{"formula": "SnGe2O6", "sg": "C2/c", "case": "+0.5% biaxial strain in the (001) plane", "xc": "PET-MAD-S 1.6 (machine-learned potential)", "remark": "without LO-TO splitting", "highest Γ-point phonon frequency [1/cm]": 962}